crystal; symmetry; case; method; remark; result
Ag₂Se₃Si; P2₁/c, #14; N_Se defect, at (0.34, 0.18, 0.02), Wyckoff 4e, for the growth condition that minimizes the defect's E_f; r2SCAN with HSE06 band edges; -; "ΔE_f(q = 0) with the Fermi energy at the VBM 2.32 eV; ΔE_f(q = -1) with the Fermi energy at the VBM 2.45 eV"
BaMgO₈Si₂Sr₂; P-3m1, #164; self-trapped hole polaron; r2SCAN; -; "self-trapping energy E_ST 0.92 eV; energy level above the valence band maximum 2.52 eV; structural distortion energy ΔE_dist 1.60 eV; hopping activation energy E_a 0.11 eV"
B1 MgO; -; Na_Mg–Vac_Mg; PBE0; -; "binding energy E_b ((Na_Mg–Vac_Mg)⁺¹ from Na_Mg⁰ + Vac_Mg⁺¹, energy released on pairing) 0.79 eV; binding energy E_b ((Na_Mg–Vac_Mg)⁰ from Na_Mg⁻¹ + Vac_Mg⁺¹, energy released on pairing) 0.76 eV; binding energy E_b ((Na_Mg–Vac_Mg)⁻¹ from Na_Mg⁻¹ + Vac_Mg⁰, energy released on pairing) 0.43 eV; binding energy E_b ((Na_Mg–Vac_Mg)⁻² from Na_Mg⁻¹ + Vac_Mg⁻¹, energy released on pairing) -0.18 eV; binding energy E_b ((Na_Mg–Vac_Mg)⁻³ from Na_Mg⁻¹ + Vac_Mg⁻², energy released on pairing) -0.88 eV"
zinc-blende GaN; -; Ga_N defect; r2SCAN with HSE06 band edges; further charges may be stable; "charge-state transition level (+1/+2) referenced to the VBM 1.32 eV; charge-state transition level (+1/+2) under the CBM 1.68 eV; charge-state transition level (0/+1) referenced to the VBM 2.12 eV; charge-state transition level (0/+1) under the CBM 0.89 eV; charge-state transition level (-1/0) referenced to the VBM 2.71 eV; charge-state transition level (-1/0) under the CBM 0.29 eV"
2H-S₂W; -; Clᵢ defect, at the allowed chemical potentials that minimize its formation energy; r2SCAN+rVV10 with HSE06 band edges; -; formation energy with the Fermi level at midgap 3.76 eV
Ag3NbSe2S2; Cmm2; (110) surface, ending in half a plane of Ag over Se, from the bulk band edges; HSE06; -; electron affinity 2.6 eV
N₃TaZn₂; Cmc2₁, #36; Ta_Zn defect; r2SCAN with HSE06 band edges; -; "ZPL for capture of a valence-band hole (initial charge state +2) 1.98 eV; lattice reorganization energy λ (h⁺ capture, initial q = +2) 0.75 eV; average phonon energy ⟨ħω⟩ for hole trapping at a defect of charge +2 59 meV; Huang–Rhys factor (lower bound) for hole capture in the +2 charge state 12.8; classical hole capture barrier (q = +2) 0.50 eV; emission maximum assuming radiative hole capture by a center of charge +2 1.23 eV"
B₆CaO₁₈Sr₆Zr; R-3, #148; (11-20) face, O-terminated, with half a plane of Sr and Sr beneath; r2SCAN; -; surface energy per unit area 0.9 J m-2
Ca₃Cu₄Si₄; Immm, #71; (114) face, Si-terminated, with Si and CaCu beneath; r2SCAN; -; WF 3.8 eV
B-type O₃Sc₂; C2/m, #12; C_O defect, 2a position with (x, y, z) = (0, 0, 0); DD-RSH-CAM; further charges may be stable; "charge-state transition level (+2/+4) referenced to the VBM 2.75 eV; charge-state transition level (+2/+4) under the CBM 3.68 eV; charge-state transition level (+1/+2) referenced to the VBM 3.40 eV; charge-state transition level (+1/+2) under the CBM 3.02 eV; charge-state transition level (-1/+1) referenced to the VBM 3.48 eV; charge-state transition level (-1/+1) under the CBM 2.95 eV"
devitrite (Ca₃Na₂O₁₆Si₆); -; P_Si defect, crystallographic site 2i, (x, y, z) = (0.29, 0.92, 0.65); HSE06; -; "charge-state transition level (-1/+1) referenced to the VBM 5.06 eV; charge-state transition level (-1/+1) under the CBM 1.03 eV"
GdTl₃; Pm-3m, #221; (100) face, terminated by 2 Tl, with GdTl beneath; r2SCAN; -; WF 4.0 eV
MnNb₃Se₆; P6₃22, #182; (0001) face, Mn-terminated, with 3 Se beneath; r2SCAN; -; WF 3.3 eV
monoclinic ZrO2; P21/c; Ca on Zr's site next to Sc on Zr's site; r2SCAN; the host may rearrange around Ca_Zr–Sc_Zr(-1); metastable charge-state transition level (-2/-1) referenced to the VBM 1.06 eV
CsSO3F; P21/c; (001) surface, ending in OF over 2 O, from the bulk band edges; HSE06; -; ionization potential (IP) 8.1 eV
molybdite (MoO₃); -; Cr_Mo defect; r2SCAN+rVV10 with HSE06 band edges; -; "charge-state transition level (0/+2) referenced to the VBM 0.61 eV; charge-state transition level (0/+2) under the CBM 2.66 eV; charge-state transition level (-1/0) referenced to the VBM 2.37 eV; charge-state transition level (-1/0) under the CBM 0.90 eV"
AuSnTe; P2₁3, #198; paired Sn-on-Te and Te-on-Sn antisites, charge: 0; r2SCAN+rVV10; -; site-exchange energy for two neighboring atoms 0.62 eV
MgO₄V₂; I4₁/a, #88; (101) face, terminated by half a plane of V, with Mg beneath, from the bulk band edges; r2SCAN+U; -; ionization potential (IP) 3.5 eV
molybdenite (MoS₂); P6₃/mmc, #194; Moᵢ defect; r2SCAN+rVV10 with HSE06 band edges; further charges may be stable; "unpaired-electron count n_unp at a net charge of +3 3; unpaired-electron count n_unp at a net charge of +2 2; unpaired-electron count n_unp at a net charge of +1 1; unpaired-electron count n_unp at a net charge of -1 1; unpaired-electron count n_unp at a net charge of -2 0.00"
Cu3Si; Pm-3m; neutral Si vacancy, Si-rich; r2SCAN; -; "unrelaxed E_form 0.88 eV; ΔM_tot 0.0 μB"
BaCa₂MgO₈Si₂; P-3, #147; Dy_Ca defect; r2SCAN with HSE06 band edges; -; "number of unpaired electrons outside 4f shells in charge state +1 0.00; number of unpaired electrons outside 4f shells in charge state 0 1; number of unpaired electrons outside 4f shells in charge state -1 0.00"
Al₁₅AuCu₄La₅; I4mm, #107; (101) face, La-terminated, with Al, Cu, Al, Al, La, Al, Cu, Al, Al, La, Al and Au beneath; r2SCAN; -; WF 3.6 eV
orthorhombic perovskite BiInO₃; Pna2₁, #33; vanadium substitutional on indium, at the allowed chemical potentials that minimize its formation energy; r2SCAN with HSE06 band edges; -; formation energy with the Fermi level at midgap 1.17 eV
Bi12SiO20; I23; P on Si's site, in the growth that favours it most; r2SCAN with HSE06 band edges; -; "ΔE_f(q = +1) with the Fermi energy at the VBM -2.76 eV; ΔE_f(q = 0) with the Fermi energy at the VBM 0.84 eV"
Ba₃P₃Sn; P2₁/c, #14; (010) face, Sn-terminated, with P beneath, from the bulk band edges; r2SCAN+rVV10; -; ionization potential (IP) 3.6 eV
MgS₅Zn₄; P3m1, #156; Znᵢ defect; HSE06; further charges may be stable; "charge-state transition level (+1/+2) referenced to the VBM 2.08 eV; charge-state transition level (+1/+2) under the CBM 1.37 eV; charge-state transition level (0/+1) referenced to the VBM 2.14 eV; charge-state transition level (0/+1) under the CBM 1.31 eV"
Ta5Al3C; P63/mcm; (0001) surface, ending in Ta3Al3 over Ta2C; r2SCAN; -; WF 4.5 eV
cassiterite (O₂Sn); -; Ta_Sn–Vac_O; PBE0; -; "binding energy E_b ((Ta_Sn–Vac_O)⁺³ from Ta_Sn⁺¹ + Vac_O⁺², energy released on pairing) -0.78 eV; binding energy E_b ((Ta_Sn–Vac_O)⁺¹ from Ta_Sn⁺¹ + Vac_O⁰, energy released on pairing) -0.41 eV"
Cu2MnGeSe4; Pmn21; (110) surface, ending in MnSe over CuSe, from the bulk band edges; r2SCAN; -; electron affinity 4.5 eV
C-type O₃Y₂; -; Agᵢ defect, at the allowed chemical potentials that minimize its formation energy; r2SCAN with HSE06 band edges; -; formation energy with the Fermi level at midgap 3.51 eV
O₁₂PRbS₂Sb₂; P-1, #2; (010) face, terminated by half a plane of O, with half a plane of O and OS beneath, from the bulk band edges; HSE06; -; electron affinity 2.8 eV
As₄La₂Rh₃Ru; P-4m2, #115; (100) face, LaRuRhAs₂-terminated, with LaRh₂As₂ beneath; r2SCAN; -; WF 4.0 eV